Relaxed structures from a DFT study of an N vacancy near the interface of Si3N4 on Si(111)

They can include metastable forms and reference structures, such as a clean host or a free molecule. Learned potentials proposed many of the starting structures, and made any amorphous part.

A periodic cell (H25N82Si172, net moment 1 μB), relaxed in r2SCAN:
279
Lattice="11.5491 0 0 0 13.3358 0 -0.9832 0.6514 26.3475" pbc="T T T"
Si 7.429 6.505 0.446
Si 1.612 3.39 0.493
Si 11.143 6.684 0.455
Si 3.614 6.923 0.566
Si 11.222 0.311 0.725
Si 5.277 3.601 0.7
Si 1.79 10.178 0.658
Si 5.691 10.203 0.708
Si 3.49 0.187 0.773
Si 9.322 10.236 0.927
Si 9.349 3.385 0.99
Si 7.495 0.185 1.14
Si 1.64 5.69 1.18
Si 11.318 8.998 1.265
Si 7.476 8.853 1.392
Si 5.443 5.762 1.526
Si 3.687 9.095 1.464
Si 1.572 12.394 1.491
Si 5.468 12.406 1.538
Si 3.486 2.386 1.571
Si 7.263 2.479 1.603
Si 9.324 5.665 1.585
Si 11.325 2.411 1.718
Si 9.434 12.421 1.805
Si 1.664 5.696 3.671
Si 11.319 9.016 3.726
Si 7.445 8.984 3.799
Si 3.632 9.051 3.83
Si 3.553 2.396 3.917
Si 7.384 2.426 3.944
Si 9.348 5.718 3.928
Si 5.509 5.752 3.892
Si 1.625 12.399 3.865
Si 5.482 12.413 3.882
Si 11.301 2.388 4.028
Si 9.421 12.399 4.087
Si 3.56 4.626 4.638
Si 1.681 7.905 4.555
Si 9.392 7.951 4.632
Si 3.567 11.275 4.611
Si 7.416 11.253 4.603
Si 1.665 1.262 4.748
Si 5.481 1.292 4.709
Si 7.414 4.631 4.72
Si 11.31 4.635 4.661
Si 5.523 7.954 4.694
Si 11.326 11.215 4.691
Si 9.325 1.314 4.76
Si 3.579 4.608 7.028
Si 11.28 4.616 7.032
Si 1.673 7.905 6.959
Si 9.368 7.941 7
Si -0.242 11.276 7.03
Si 3.584 11.278 6.956
Si 7.405 11.284 6.977
Si 1.67 1.278 7.095
Si 5.505 1.294 7.06
Si 9.33 1.298 7.113
Si 7.436 4.623 7.067
Si 5.514 7.951 7.054
Si 1.68 10.147 7.722
Si 9.342 10.179 7.717
Si -0.263 6.822 7.807
Si 3.592 6.812 7.821
Si 7.437 6.837 7.834
Si 5.49 10.19 7.801
Si -0.272 13.52 7.85
Si 3.602 13.475 7.8
Si 1.643 3.518 7.859
Si 5.521 3.518 7.869
Si 9.347 3.514 7.896
Si 7.397 13.495 7.872
Si 1.678 10.181 10.043
Si 9.339 10.182 10.039
Si 3.622 13.47 10.132
Si 1.632 3.53 10.237
Si -0.278 6.805 10.171
Si 3.61 6.786 10.193
Si 7.422 6.816 10.196
Si 5.488 10.193 10.162
Si -0.265 13.559 10.222
Si 5.556 3.517 10.258
Si 9.329 3.497 10.284
Si 7.39 13.492 10.266
Si -0.266 9.081 10.721
Si 3.596 2.365 10.836
Si 3.55 9.032 10.837
Si 7.434 9.067 10.845
Si 1.684 12.398 10.872
Si 9.361 12.371 10.887
Si 9.327 5.722 11.045
Si 1.661 5.763 11.037
Si -0.291 2.453 11.133
Si 5.532 5.725 11.136
Si 5.465 12.367 11.111
Si 7.428 2.352 11.183
Si -0.304 9.09 13.004
Si 3.582 2.369 13.131
Si 3.479 9.068 13.146
Si 7.378 9.098 13.159
Si 9.368 12.358 13.209
Si 1.665 12.457 13.204
Si 1.713 5.831 13.426
Si 9.222 5.766 13.428
Si 5.397 12.34 13.546
Si -0.307 2.603 13.569
Si 5.56 5.719 13.586
Si 7.435 2.325 13.66
Si 9.332 8.062 13.896
Si -0.211 11.274 13.892
Si 1.646 1.371 14.029
Si 5.423 8.089 14.004
Si 7.438 11.262 14.026
Si 3.586 4.502 14.091
Si 1.528 8.11 14.065
Si 3.4 11.149 14.167
Si 9.518 1.09 14.28
Si 5.299 1.227 14.336
Si -0.301 5.094 14.326
Si 7.464 4.574 14.596
H 7.625 11.057 15.496
N 9.695 8.304 15.585
N 5.393 8.726 15.618
N 0.172 11.305 15.628
N 1.941 1.451 15.74
N 3.513 3.881 15.691
H 7.143 2.035 15.813
N 1.06 8.549 15.771
N 3.032 10.518 15.824
N 9.851 13.644 15.86
N -0.311 6.01 15.956
H 9.297 9.128 16.024
N 4.766 1.237 16.072
H 6.161 8.405 16.204
Si 3.326 2.247 16.313
Si -0.391 7.757 16.301
Si 1.358 10.192 16.314
H 1.543 0.763 16.383
H -0.475 2.797 16.414
Si 4.31 9.592 16.628
Si -0.573 12.459 16.665
N 7.168 2.205 16.82
N 10.418 3.436 16.859
Si 7.065 3.925 17.13
Si 8.75 13.393 17.183
Si 4.015 4.404 17.273
Si -0.383 4.96 17.312
N 7.038 12.999 17.259
Si 5.925 1.128 17.38
N 5.628 4.616 17.514
H 8.409 7.25 17.529
H 3.222 7.646 17.508
H 3.537 12.425 17.586
H 1.987 5.323 17.74
N 5.236 10.567 17.688
N 9.68 11.954 17.659
N 3.67 8.516 17.788
N 0.66 13.095 17.76
N 3.262 2.879 17.893
N 2.948 5.543 18.038
N 10.855 8.218 18.011
N 1.013 10.439 18.021
Si 6.633 11.489 18.037
H 0.337 0.603 18.229
Si 9.652 2.777 18.251
N 9.345 1.104 18.405
N 8.213 3.783 18.515
Si 9.506 7.206 18.503
N 7.89 10.337 18.495
N 3.243 12.169 18.524
N 10.292 5.711 18.596
Si 1.572 11.961 18.723
N 5.124 1.415 19.012
Si 0.116 9.362 19.029
Si 9.268 11.218 19.115
H 0.224 3.356 19.206
Si 4.475 11.152 19.188
N 6.172 8.099 19.337
Si 4.47 8.373 19.287
H 10.112 5.176 19.444
H 7.325 1.062 19.548
Si 3.758 2.548 19.452
N -0.625 2.863 19.46
N 5.919 12.053 19.493
Si 7.411 9.215 19.641
Si 3.097 5.574 19.746
Si 8.698 0.672 19.923
H 1.722 1.509 19.948
N 8.539 7.707 19.977
N 10.371 10.171 19.996
Si 7.766 4.179 20.105
N 3.744 7.12 20.144
Si 5.588 13.572 20.168
N 4.056 4.14 20.282
N 6.585 5.406 20.269
N 1.209 9.001 20.345
N 4.157 9.801 20.265
N 8.606 12.328 20.284
N 2.449 1.963 20.495
N 1.56 6.105 20.546
Si 6.843 6.996 20.453
N 1.52 11.971 20.455
Si 2.23 7.683 20.823
H 9.1 7.841 20.83
N 9.249 4.48 20.927
Si 10.364 3.12 21.035
N 9.162 1.788 21.162
N 6.769 3.211 21.161
Si 5.505 4.393 21.209
N 7.248 9.904 21.182
N 4.377 12.935 21.261
Si 1.378 10.482 21.372
N 6.562 0.649 21.569
Si 2.781 12.496 21.631
Si 7.754 11.535 21.684
N 0.336 3.91 21.778
Si 10.23 10.11 21.772
Si 0.667 5.569 21.889
Si 7.6 1.954 21.955
Si 3.788 9.63 22.03
N 6.548 7.342 22.123
Si 2.08 1.948 22.208
N 2.76 10.917 22.34
N 2.746 8.243 22.375
Si 9.421 5.03 22.504
N 10.699 6.205 22.491
Si 6.632 8.963 22.525
N 0.163 10.438 22.515
N 9.133 11.175 22.584
Si 5.494 13.12 22.568
N 9.623 8.702 22.741
N 2.427 13.664 22.774
N 5.202 4.967 22.859
N 6.54 11.87 22.984
H 2.583 5.455 23.126
N 5.105 9.529 23.051
N 0.603 1.919 23.185
N 3.338 2.684 23.244
N 8.057 5.498 23.312
N 1.669 5.875 23.293
N 9.955 3.601 23.378
Si 6.461 6.105 23.376
Si 0.11 3.529 23.484
Si 10.487 7.474 23.632
N 7.8 1.919 23.653
Si 1.979 7.536 23.771
Si 8.922 9.929 23.777
Si 3.303 1.066 24.031
Si 4.395 3.847 23.997
N 4.968 13.893 24.01
N 0.43 8.204 24.121
N 7.31 9.523 24.066
Si 5.961 10.636 24.059
Si 0.207 9.944 24.173
Si 6.357 1.523 24.555
Si 9.121 2.668 24.573
Si 0.585 1.705 24.894
N 5.596 2.976 24.878
N 10.186 10.175 24.895
Si 8.357 5.702 24.994
H 3.911 7.967 24.965
H 2.06 11.162 24.979
N 6.732 6.448 25.142
N 9.687 6.873 25.114
N 0.63 3.486 25.161
H 6.28 3.651 25.219
N 2.966 7.654 25.169
H 4.953 12.237 25.203
N 10.345 1.464 25.341
H 3.358 5.562 25.312
N 1.151 10.821 25.269
H 10.148 11.103 25.301
N 2.163 0.992 25.382
N 3.872 4.691 25.383
N 5.069 11.234 25.365
N 8.549 4.036 25.585
H 7.679 13.325 25.595
H 8.145 11.276 25.837
N 7.082 0.765 25.854

A periodic cell (H25N82Si172, net moment 1 μB), relaxed in r2SCAN:
279
Lattice="11.5491 0 0 0 13.3358 0 -0.9832 0.6514 26.3475" pbc="T T T"
Si 1.602 3.4 0.498
Si 7.412 6.529 0.477
Si 11.132 6.695 0.487
Si 3.607 6.933 0.575
Si 11.223 0.32 0.749
Si 5.262 3.607 0.738
Si 1.785 10.193 0.661
Si 5.682 10.218 0.72
Si 3.49 0.199 0.785
Si 9.32 10.248 0.933
Si 9.331 3.393 1.022
Si 7.489 0.193 1.167
Si 1.636 5.697 1.188
Si 11.317 9.01 1.278
Si 7.472 8.871 1.398
Si 5.433 5.774 1.544
Si 3.684 9.11 1.455
Si 1.575 12.404 1.503
Si 3.47 2.392 1.591
Si 7.25 2.484 1.626
Si 9.311 5.677 1.605
Si 5.465 12.416 1.558
Si 11.32 2.424 1.728
Si 9.434 12.428 1.814
Si 1.68 5.698 3.671
Si 11.336 9.025 3.725
Si 7.459 8.995 3.8
Si 3.648 9.067 3.814
Si 3.562 2.399 3.932
Si 9.361 5.722 3.942
Si 5.519 5.76 3.902
Si 1.643 12.405 3.874
Si 5.495 12.421 3.9
Si 7.39 2.429 3.96
Si 11.314 2.392 4.036
Si 9.438 12.399 4.093
Si 1.71 7.914 4.527
Si 3.578 4.631 4.641
Si 9.412 7.961 4.62
Si 3.585 11.28 4.614
Si 7.434 11.259 4.608
Si 5.492 1.296 4.722
Si 7.427 4.635 4.718
Si 11.33 4.638 4.655
Si 5.536 7.968 4.675
Si 11.347 11.218 4.689
Si 1.679 1.264 4.753
Si 9.34 1.312 4.751
Si 1.731 7.917 6.918
Si -0.228 4.615 7.02
Si 3.618 4.607 7.026
Si 9.408 7.949 6.983
Si 5.543 7.966 7.024
Si -0.205 11.276 7.026
Si 3.618 11.283 6.957
Si 7.438 11.288 6.984
Si 1.702 1.277 7.096
Si 5.535 1.299 7.07
Si 9.36 1.286 7.096
Si 7.466 4.625 7.058
Si -0.193 6.838 7.734
Si 1.722 10.146 7.709
Si 9.382 10.18 7.706
Si 1.686 3.517 7.844
Si 3.639 6.815 7.795
Si 7.465 6.851 7.779
Si 5.526 10.191 7.795
Si -0.237 13.515 7.834
Si 3.637 13.475 7.799
Si 5.562 3.521 7.869
Si 9.384 3.5 7.851
Si 7.431 13.5 7.872
Si 1.732 10.178 10.031
Si 9.391 10.178 10.027
Si -0.165 6.825 10.074
Si 7.464 6.837 10.124
Si 3.67 13.463 10.132
Si 1.694 3.52 10.218
Si 9.382 3.475 10.223
Si 3.689 6.786 10.165
Si 5.536 10.19 10.156
Si -0.219 13.546 10.202
Si 5.619 3.516 10.258
Si 7.437 13.495 10.27
Si -0.207 9.076 10.697
Si 3.66 2.36 10.819
Si 9.422 5.745 10.79
Si 3.603 9.023 10.826
Si 7.487 9.066 10.825
Si 1.732 12.391 10.862
Si 9.409 12.364 10.865
Si 1.745 5.755 10.987
Si -0.237 2.441 11.084
Si 5.616 5.728 11.116
Si 5.516 12.357 11.105
Si 7.495 2.357 11.187
Si -0.214 9.079 12.984
Si 3.661 2.344 13.114
Si 9.476 5.805 13.089
Si 3.534 9.039 13.14
Si 7.458 9.071 13.143
Si 9.423 12.326 13.182
Si 1.716 12.444 13.197
Si 1.885 5.804 13.375
Si -0.246 2.548 13.506
Si 5.455 12.296 13.542
Si 5.721 5.746 13.578
Si 7.56 2.324 13.687
Si 9.43 8.027 13.83
Si -0.156 11.248 13.872
Si 1.709 1.356 13.997
Si 5.495 8.097 14.004
Si 7.505 11.231 14.021
Si 3.751 4.473 14.075
Si -0.147 5.019 14.14
Si 1.587 8.053 14.059
Si 3.424 11.117 14.166
Si 9.579 1.042 14.268
Si 5.35 1.188 14.323
Si 7.828 4.701 14.355
H 7.696 11.034 15.495
N 9.712 8.174 15.572
N 5.429 8.726 15.622
N 0.154 11.202 15.624
N 1.943 1.462 15.719
N 3.572 3.867 15.685
N -0.518 5.853 15.754
N 1.074 8.41 15.792
N 3.012 10.453 15.813
H 6.8 2.446 15.852
H 9.442 9.099 15.901
N 9.879 13.589 15.855
N 4.744 1.164 16.054
H 10.669 3.031 16.212
H 6.213 8.447 16.209
H 1.539 0.765 16.348
Si 3.34 2.222 16.292
Si 9.526 5.094 16.264
Si -0.377 7.575 16.279
Si 1.342 10.091 16.316
Si 4.317 9.573 16.616
Si -0.566 12.387 16.649
N 9.917 3.467 16.733
N 6.971 2.334 16.852
Si 8.785 13.352 17.18
Si 3.89 4.409 17.285
N 7.048 13.026 17.251
Si 5.878 1.08 17.367
H 3.181 7.657 17.494
H 8.205 8.347 17.505
N 5.492 4.767 17.637
H 3.487 12.379 17.552
Si 6.748 3.779 17.678
H 1.844 5.405 17.727
N 9.058 5.94 17.687
N 5.225 10.572 17.674
N 9.687 11.931 17.681
N 0.664 13.039 17.722
N 3.662 8.505 17.776
N 3.246 2.861 17.881
N 2.8 5.515 18.049
N 10.848 8.054 18.03
N 0.973 10.371 18.019
Si 6.607 11.518 18.032
H 0.356 0.566 18.163
Si 9.542 2.793 18.237
Si 9.174 7.532 18.213
N 9.312 1.116 18.389
H 8.809 5.285 18.416
N 3.208 12.137 18.498
N 7.84 10.41 18.553
Si 1.545 11.909 18.711
N 8.061 3.669 18.754
N 5.102 1.436 19.022
H 0.009 3.709 19.043
Si 0.069 9.289 19.028
Si 4.449 11.148 19.17
Si 9.248 11.231 19.15
N -0.689 3.034 19.332
Si 4.422 8.371 19.292
N 6.117 8.118 19.36
H 7.299 1.081 19.538
Si 3.709 2.547 19.463
N 5.868 12.09 19.464
Si 7.343 9.258 19.664
Si 3.019 5.573 19.757
Si 8.668 0.702 19.923
H 1.643 1.581 19.944
N 8.455 7.728 19.903
N 10.327 10.128 19.992
N 3.687 7.11 20.13
Si 5.563 13.587 20.183
N 4.009 4.151 20.285
Si 7.733 4.208 20.337
N 6.538 5.419 20.338
N 1.17 8.985 20.349
N 4.121 9.808 20.259
N 8.609 12.364 20.313
N 1.498 11.96 20.444
N 2.404 1.966 20.498
N 1.495 6.111 20.55
Si 6.809 7.022 20.471
H 9.132 7.783 20.668
Si 2.19 7.682 20.838
Si 10.353 3.227 20.945
N 9.247 4.581 20.97
N 9.143 1.876 21.116
N 7.212 9.939 21.203
N 6.709 3.248 21.32
Si 5.427 4.426 21.274
N 4.364 12.954 21.278
Si 1.352 10.477 21.368
N 6.565 0.659 21.566
Si 2.762 12.499 21.633
Si 7.749 11.558 21.713
N 0.286 3.921 21.767
Si 10.204 10.077 21.784
Si 0.637 5.578 21.918
Si 7.599 1.961 21.999
Si 3.768 9.64 22.037
N 6.534 7.367 22.144
Si 2.06 1.945 22.222
N 2.733 10.921 22.335
N 2.732 8.247 22.377
Si 6.614 8.988 22.547
N 0.142 10.423 22.511
Si 9.415 5.055 22.577
N 10.697 6.215 22.554
N 9.127 11.169 22.59
Si 5.489 13.142 22.582
N 9.599 8.698 22.77
N 2.415 13.665 22.78
N 5.129 5.029 22.897
N 6.538 11.898 23.004
H 2.598 5.486 23.097
N 5.086 9.562 23.057
N 0.587 1.923 23.19
N 3.326 2.692 23.241
N 8.024 5.51 23.348
N 1.676 5.879 23.287
N 9.932 3.63 23.435
Si 6.434 6.136 23.412
Si 0.076 3.523 23.488
N 7.821 1.888 23.682
Si 10.473 7.487 23.677
Si 1.97 7.541 23.785
Si 8.909 9.937 23.799
Si 3.293 1.074 24.04
Si 4.364 3.86 24.025
N 4.961 13.916 24.015
N 0.425 8.215 24.14
N 7.29 9.546 24.081
Si 5.945 10.663 24.076
Si 0.199 9.956 24.181
Si 6.354 1.536 24.574
Si 9.117 2.677 24.616
Si 0.581 1.718 24.909
N 5.606 3.003 24.853
N 10.18 10.184 24.902
Si 8.327 5.714 25.037
H 3.916 7.935 24.972
H 2.053 11.178 24.981
N 9.664 6.886 25.145
N 0.628 3.496 25.158
H 6.279 3.677 25.216
N 6.705 6.474 25.167
N 2.961 7.656 25.175
H 4.959 12.269 25.23
N 1.139 10.847 25.265
H 10.142 11.102 25.328
N 2.16 1.004 25.389
N 10.346 1.476 25.362
N 3.837 4.673 25.418
H 3.29 5.523 25.351
N 5.052 11.262 25.375
N 8.513 4.04 25.615
H 7.678 13.35 25.618
H 8.143 11.29 25.84
N 7.063 0.776 25.876

A periodic cell (H25N82Si172, charge -1), relaxed in r2SCAN:
279
Lattice="11.5491 0 0 0 13.3358 0 -0.9832 0.6514 26.3475" pbc="T T T"
Si 7.411 6.506 0.439
Si 1.6 3.389 0.511
Si 11.127 6.688 0.461
Si 3.602 6.929 0.564
Si 11.207 0.31 0.734
Si 5.264 3.6 0.692
Si 1.773 10.187 0.659
Si 5.672 10.201 0.691
Si 3.478 0.187 0.781
Si 9.297 10.231 0.918
Si 9.333 3.387 0.994
Si 7.477 0.181 1.142
Si 1.627 5.691 1.179
Si 11.298 9 1.245
Si 7.452 8.848 1.382
Si 5.427 5.76 1.52
Si 3.668 9.099 1.457
Si 1.558 12.395 1.502
Si 5.452 12.396 1.537
Si 3.477 2.384 1.577
Si 7.244 2.476 1.595
Si 9.304 5.667 1.585
Si 11.306 2.409 1.724
Si 9.414 12.412 1.801
Si 1.645 5.679 3.661
Si 11.295 8.994 3.699
Si 3.61 9.04 3.816
Si 7.42 8.964 3.789
Si 3.537 2.378 3.916
Si 7.361 2.408 3.933
Si 5.487 5.737 3.881
Si 9.325 5.701 3.924
Si 1.608 12.38 3.873
Si 5.464 12.39 3.881
Si 11.281 2.37 4.03
Si 9.402 12.373 4.08
Si 1.659 7.89 4.53
Si 3.541 4.61 4.63
Si 9.371 7.934 4.621
Si 7.397 11.227 4.603
Si 3.551 11.253 4.621
Si 1.647 1.244 4.746
Si 5.462 1.269 4.703
Si 9.301 1.29 4.742
Si 7.388 4.613 4.707
Si 11.289 4.62 4.654
Si 5.494 7.939 4.681
Si 11.305 11.18 4.674
Si 1.649 7.881 6.923
Si 3.554 4.581 7.014
Si 7.405 4.596 7.048
Si 11.257 4.591 7.022
Si 5.474 7.927 7.036
Si 9.343 7.911 6.987
Si 3.571 11.243 6.969
Si 7.386 11.244 6.978
Si 11.284 11.221 7.006
Si 1.649 1.248 7.089
Si 5.484 1.261 7.05
Si 9.304 1.26 7.086
Si 1.661 10.108 7.717
Si 9.32 10.138 7.727
Si 1.621 3.493 7.846
Si -0.275 6.803 7.783
Si 3.549 6.786 7.804
Si 7.396 6.817 7.796
Si 5.479 10.149 7.824
Si 3.582 13.443 7.796
Si 11.251 13.46 7.794
Si 5.494 3.485 7.853
Si 9.316 3.478 7.86
Si 7.376 13.458 7.857
Si 1.657 10.131 10.04
Si -0.275 6.781 10.14
Si 7.37 6.79 10.144
Si 9.317 10.127 10.055
Si 3.602 13.428 10.127
Si -0.294 13.466 10.144
Si 9.291 3.446 10.233
Si 1.605 3.499 10.218
Si 5.526 3.471 10.238
Si 3.533 6.75 10.173
Si 5.486 10.136 10.196
Si 7.368 13.45 10.245
Si 3.565 2.327 10.819
Si -0.282 9.044 10.757
Si 3.528 8.99 10.846
Si 1.66 12.348 10.846
Si 9.302 5.708 10.896
Si 7.434 9.003 10.907
Si 9.332 12.32 10.878
Si -0.321 2.342 10.986
Si 1.614 5.715 11.1
Si 5.463 5.701 11.057
Si 5.449 12.326 11.104
Si 7.397 2.302 11.172
Si 3.56 2.323 13.114
Si -0.28 9.07 13.055
Si 9.283 5.693 13.223
Si 3.463 9.017 13.158
Si 9.321 12.289 13.204
Si 1.648 12.392 13.177
Si 7.463 8.97 13.25
Si -0.359 2.37 13.351
Si 1.546 5.738 13.534
Si 5.413 5.722 13.475
Si 5.395 12.292 13.532
Si 7.392 2.23 13.667
Si -0.241 11.266 13.923
Si 1.634 1.291 13.971
Si 9.469 7.908 13.981
Si 5.42 8.078 14.01
Si 7.423 11.171 14.037
Si 3.487 4.453 14.089
Si -0.452 4.613 14.138
Si 7.398 4.574 14.114
Si 1.528 8.068 14.139
Si 9.447 1.023 14.24
Si 3.39 11.123 14.156
Si 5.289 1.193 14.329
H 7.616 11.044 15.51
H 7.569 4.705 15.614
N 5.349 8.724 15.623
N 1.903 1.411 15.682
N 3.52 3.827 15.689
N 9.953 8.063 15.665
N 0.125 11.372 15.656
N 1.168 8.656 15.811
N 3.039 10.611 15.841
N 9.787 0.393 15.86
N 4.731 1.209 16.047
H 9.705 9.01 15.954
H 6.128 8.437 16.214
H 1.459 0.768 16.345
Si 3.279 2.191 16.294
H 10.899 2.724 16.304
Si 1.351 10.29 16.338
Si 10.713 5.059 16.485
Si -0.064 7.675 16.518
N 0.462 6.108 16.584
Si 4.277 9.62 16.634
Si 10.876 12.527 16.698
N 7.31 1.936 16.837
N 10.456 3.398 16.914
Si 8.593 13.655 17.156
Si 5.915 1.03 17.301
Si 3.987 4.293 17.285
N 6.977 12.924 17.262
H 8.142 8.084 17.419
Si 6.995 3.433 17.509
N 5.642 4.299 17.544
H 2.115 5.681 17.542
N 9.485 5.841 17.498
H 3.173 7.688 17.491
H 3.503 12.426 17.591
N 5.212 10.556 17.718
N 9.589 12.05 17.665
H 8.74 5.23 17.807
N 3.63 8.542 17.791
N 0.619 13.136 17.769
N 3.186 2.803 17.887
N 3.015 5.502 18.026
N 0.98 10.482 18.05
Si 9.283 7.437 18.069
N 10.839 8.239 18.102
Si 6.614 11.466 18.076
H 0.325 0.65 18.244
Si 9.786 2.786 18.341
N 9.434 1.129 18.461
N 7.875 10.365 18.529
N 3.212 12.184 18.534
N 8.255 3.676 18.65
Si 1.532 12.008 18.739
N 5.103 1.393 18.998
Si 0.065 9.412 19.074
Si 9.239 11.286 19.107
Si 4.44 11.161 19.197
H 0.181 3.625 19.286
N 6.132 8.117 19.342
Si 4.437 8.393 19.288
Si 3.727 2.499 19.443
N -0.523 2.936 19.526
N 5.891 12.038 19.534
H 7.357 1.11 19.557
Si 7.411 9.208 19.635
Si 3.08 5.58 19.725
N 8.491 7.667 19.814
Si 8.725 0.701 19.943
H 1.558 1.876 19.936
N 10.342 10.239 20.022
N 3.703 7.136 20.138
Si 7.811 4.207 20.207
N 6.584 5.401 20.244
Si 5.572 13.576 20.17
N 4.048 4.133 20.25
N 4.119 9.813 20.272
N 8.581 12.364 20.316
Si 6.848 6.998 20.412
N 1.178 9.033 20.37
N 2.402 1.947 20.503
N 1.53 6.116 20.539
N 1.499 11.999 20.474
H 9.192 7.7 20.558
Si 2.196 7.703 20.821
N 9.295 4.548 20.953
Si 10.382 3.174 21.077
N 9.183 1.829 21.187
N 6.784 3.244 21.219
Si 5.49 4.397 21.19
N 7.26 9.894 21.185
N 4.353 12.986 21.276
Si 1.36 10.511 21.389
N 6.549 0.677 21.573
Si 2.761 12.524 21.634
Si 7.738 11.54 21.681
N 0.363 3.934 21.83
Si 10.205 10.139 21.784
Si 0.676 5.595 21.915
Si 7.609 1.96 21.97
Si 3.769 9.645 22.027
N 6.565 7.335 22.099
Si 2.057 1.951 22.216
N 2.753 10.941 22.349
N 2.724 8.263 22.376
Si 9.437 5.067 22.536
N -0.832 6.227 22.539
Si 6.632 8.957 22.513
N 0.142 10.47 22.532
N 9.106 11.196 22.608
Si 5.481 13.143 22.57
N 5.182 4.984 22.844
N 9.618 8.724 22.765
N 2.412 13.674 22.797
N 5.096 9.515 23.036
N 6.509 11.872 22.971
H 2.613 5.519 23.114
N 0.585 1.923 23.204
N 3.326 2.691 23.251
N 8.051 5.503 23.324
N 1.689 5.907 23.305
N 9.958 3.622 23.399
Si 6.455 6.112 23.359
Si 0.113 3.539 23.514
N 7.806 1.915 23.669
Si 10.483 7.505 23.653
Si 1.973 7.57 23.778
Si 8.904 9.944 23.79
Si 3.295 1.078 24.04
Si 4.386 3.858 23.986
Si 5.939 10.632 24.041
N 4.961 13.906 24.023
N 7.291 9.525 24.067
N 0.424 8.233 24.151
Si 0.187 9.972 24.181
Si 6.352 1.536 24.558
Si 9.119 2.677 24.58
Si 0.576 1.704 24.907
N 5.602 2.999 24.863
N 10.167 10.203 24.914
Si 8.341 5.714 25.002
H 3.916 7.972 24.973
H 2.035 11.204 24.979
N 6.712 6.453 25.137
N 9.669 6.888 25.126
N 0.63 3.486 25.184
H 6.29 3.676 25.19
N 2.964 7.68 25.175
H 4.93 12.234 25.187
H 3.307 5.539 25.312
N 1.132 10.855 25.274
H 10.129 11.14 25.298
N 2.155 0.996 25.395
N 10.339 1.47 25.355
N 3.858 4.691 25.379
N 5.046 11.231 25.351
N 8.539 4.044 25.593
H 7.656 13.326 25.594
H 8.108 11.274 25.832
N 7.067 0.769 25.86
